{"compound": "AlNbO4 (aluminum niobate)", "space_group": "No. 115", "system": "under an applied pressure of 5 GPa", "method": "PBE", "minimum optical phonon frequency ω_min at the Γ point (imaginary modes negative) [cm^-1]": -25.46}
{"compound": "ordered Al0.75In0.25", "space_group": "No. 139", "system": "biaxially strained by -2% in the (001) plane", "method": "LDA", "remark": "doubtful: the k-mesh, or the interpolation on it, may be too coarse", "minimum optical phonon frequency ω_min at the Γ point (imaginary modes negative) [cm^-1]": 107.0}
{"compound": "ordered Ge0.75Si0.25", "space_group": "No. 156", "method": "PET-OMAD-S (machine-learned potential)", "minimum optical phonon frequency ω_min at the Γ point (imaginary modes negative) [cm^-1]": 64.73}
{"compound": "CoNiRuSi6", "space_group": "No. 107", "method": "MACE-MPA-0 (machine-learned potential)", "minimum optical phonon frequency ω_min at the Γ point (imaginary modes negative) [cm^-1]": 115.8}